First-principles data

| Formula | Space group | Method | Remark | Energy of mixing from CuAlO2 and CuLaO2 in the R-3m structure [meV/atom] |
|---|---|---|---|---|
| Cu3LaAl2O6 | C2/m | PBE+U | doubtful: the cell and its end members may not have kept one structure | 133.9 |
| Cu3La2AlO6 | C2/m | PBE+U | doubtful: the cell and its end members may not have kept one structure | 118.3 |